DFT results

| Compound | Space group | Functional | Spin moment of V [μB] |
|---|---|---|---|
| V6BaO11 | P63/mmc, no. 194 | r²SCAN0 | 1.55 |
| A15 SnV3 | - | rVV10 | 0.00 |
| V4KO10 | Cmcm, no. 63 | BEEF-vdW | 0.20 |
| V5Ge3 | I4/mcm | DFT-r2SCAN | 1.10 |